1. MoNbSe2Te2, 2D sheet, +1.5% biaxial strain in its plane: WC electronic density of states near the Fermi level (within about 0.2 eV) 0.477 states/eV per atom
2. orthorhombic NiPtGeSi in Pmn2_1, orthorhombic, +3% uniaxial strain along [010]: DFT-PBE electronic density of states near the Fermi level (within about 0.2 eV) 0.268 states/eV per atom
3. ZrHfCN in Cm, +3% biaxial strain in the (010) plane: DFT-r2SCAN electronic density of states near the Fermi level (within about 0.2 eV) 0.247 states/eV per atom, strain-induced change in total energy 36.76 meV per atom, mean in-plane normal stress in the tension-positive convention 15.41 GPa
4. AgIn in P-6m2: DFT-r2SCAN electronic density of states near the Fermi level (within about 0.2 eV) 0.275 states/eV per atom, mean carrier speed at the Fermi energy 11.77 10⁵ m/s
5. tetragonal MoVN2 in P4/mmm, tetragonal, at 6 GPa: DFT (LDA) electronic density of states near the Fermi level (within about 0.2 eV) 0.786 states/eV per atom
6. monoclinic Al5CuCo in Cm, monoclinic, -1% biaxial strain in the (010) plane: DFT (LDA) electronic density of states near the Fermi level (within about 0.2 eV) 0.434 states/eV per atom
7. Hf3TiN4 in R-3m, +2.4% biaxial strain in the (10-10) plane: PW91 electronic density of states near the Fermi level (within about 0.2 eV) 0.347 states/eV per atom
8. cubic PtNi3 in Pm-3m, cubic, on the lattice of Ni3Fe: PW91 electronic density of states near the Fermi level (within about 0.2 eV) 1.566 states/eV per atom, degree of spin polarisation around EF -58.12 %, largest single-site spin moment (m_max) 0.634 Bohr magnetons
9. monoclinic CoMo2S4 in C2/m, monoclinic, +1.5% biaxial strain in the (001) plane: WC electronic density of states near the Fermi level (within about 0.2 eV) 0.534 states/eV per atom
10. tetragonal Ti2VGeSi5 in I4mm, tetragonal, on the lattice of VW2GeSi5: PW91 electronic density of states near the Fermi level (within about 0.2 eV) 0.664 states/eV per atom
11. cubic CoTi in Pm-3m, cubic: DFT-PBE (remark: doubtful) electronic density of states near the Fermi level (within about 0.2 eV) 1.457 states/eV per atom, mean carrier speed at the Fermi energy 2.989 10⁵ m/s
12. Pd in I4/mmm: WC electronic density of states near the Fermi level (within about 0.2 eV) 1.523 states/eV per atom, mean carrier speed at the Fermi energy 4.168 10⁵ m/s
13. Si3C in R3m, at 20 GPa: DFT-PBE electronic density of states near the Fermi level (within about 0.2 eV) 0.331 states/eV per atom, mean carrier speed at the Fermi energy 9.368 10⁵ m/s
14. TaSSe, 2D sheet, on the lattice of MoSSe: DFT-PBEsol electronic density of states near the Fermi level (within about 0.2 eV) 0.876 states/eV per atom
15. monoclinic ZrHfCo4Si4 in C2/m, monoclinic, -1% biaxial strain in the (010) plane: DFT-r2SCAN electronic density of states near the Fermi level (within about 0.2 eV) 0.443 states/eV per atom, strain-induced change in total energy 3.250 meV per atom, mean in-plane normal stress in the tension-positive convention -3.997 GPa
16. TiSeS in P-3m1, -0.8% uniaxial strain along [11-20]: PBE+D3(BJ) electronic density of states near the Fermi level (within about 0.2 eV) 0.278 states/eV per atom, strain-induced change in total energy 0.567 meV per atom, uniaxial stress σ (positive in tension) -1.054 GPa